{"formula": "Sn(100) on SnO2(110) (rutile structure)", "xc": "r²SCAN+rVV10 with HSE06 band edges", "n-type SBH [eV]": -0.27}
{"formula": "WB2 (0001) on CaGa4O7 (20-1)", "xc": "r²SCAN+rVV10 with HSE06 band edges", "remark": "this method failed a lab check: a barrier's change between two metals on one substrate", "n-type SBH [eV]": 0.84, "p-type SBH [eV]": 3.64}
{"formula": "AuPb2 on Ge(111)", "xc": "r²SCAN with HSE06 band edges", "remark": "this method failed its lab check", "n-type SBH [eV]": 0.69, "p-type SBH [eV]": -0.04}
{"formula": "ScB2 deposited on BAs (001)", "xc": "r²SCAN with HSE06 band edges", "remark": "this method failed its lab check", "n-type SBH [eV]": 0.99, "p-type SBH [eV]": 0.77}
{"formula": "Nb (110) on CuGaO2 (01-12)", "xc": "r²SCAN+rVV10 with HSE06 band edges", "remark": "this method failed a lab check: a barrier's change between two metals on one substrate", "n-type SBH [eV]": 0.85, "p-type SBH [eV]": 1.59}
{"formula": "W on Ga2AsSb(110)", "xc": "r²SCAN with HSE06 band edges", "remark": "this method failed a lab check: a barrier's change between two contacts on one III–V crystal; this method failed a lab check: a barrier's change between two nitrides or other such compounds on Si or Ge", "n-type SBH [eV]": 0.24, "p-type SBH [eV]": 0.17}
{"formula": "Cd (0001) in contact with baddeleyite-type HfO2 (001)", "xc": "r²SCAN+rVV10 with HSE06 band edges", "n-type SBH [eV]": 1.46}
{"formula": "TiS deposited on Si (001)", "xc": "r²SCAN with HSE06 band edges", "remark": "this method failed its lab check", "n-type SBH [eV]": 0.23, "p-type SBH [eV]": 0.89}
{"formula": "TaB (010) on tetragonal PbTiO3 (100)", "xc": "r²SCAN+rVV10 with HSE06 band edges", "remark": "this method failed a lab check: a barrier's change between two metals on one substrate", "n-type SBH [eV]": 0.31, "p-type SBH [eV]": 2.55}
{"formula": "substitutional In on the Si site at the TiSi(111)/Si(001) interface", "case": "1.12 × 10¹⁴ atoms per square centimeter", "xc": "r²SCAN", "remark": "a nearly equal site gives another shift; an idealized interface; this method failed its lab check", "ΦBn [eV]": 0.53, "SBH for holes [eV]": 0.25}
{"formula": "Hf2Si on Si(110), with segregated Sb", "xc": "r²SCAN with HSE06 band edges", "remark": "this method failed its lab check", "n-type SBH [eV]": 0.27, "p-type SBH [eV]": 0.85}
{"formula": "β-W (100) on SiO2 (110) (I-42d)", "xc": "r²SCAN+rVV10 with HSE06 band edges", "remark": "this method failed a lab check: a barrier's change between two metals on one substrate", "n-type SBH [eV]": 2.84, "p-type SBH [eV]": 4.99, "expt.": "W on SiO2 (amorphous): Schottky barrier for electrons = 3.6 eV (film)"}
{"formula": "Zr substituting for Ti at the C49-TiSi2(021)/Si(110) interface", "case": "1.19 × 10¹⁴ atoms per square centimeter", "xc": "r²SCAN", "remark": "an idealized interface; this method failed its lab check", "ΦBn [eV]": 0.39, "SBH for holes [eV]": 0.39}
{"formula": "Cu3Au (111) in contact with quartz-type SiO2 (0001)", "xc": "r²SCAN+rVV10 with HSE06 band edges", "n-type SBH [eV]": 2.68}
{"formula": "Dy (10-10) on LaCuOS (001)", "xc": "r²SCAN+rVV10 with HSE06 band edges", "remark": "this method failed a lab check: a barrier's change between two metals on one substrate; 4f levels left out", "n-type SBH [eV]": 1.33, "p-type SBH [eV]": 1.52}
{"formula": "1L-MoSe2/Bi (01-12) interface", "xc": "r²SCAN+rVV10 with HSE06 band edges", "remark": "this method failed a lab check: a barrier's change between two contacts, against spectra", "n-type SBH [eV]": 0.531, "p-type SBH [eV]": 1.274}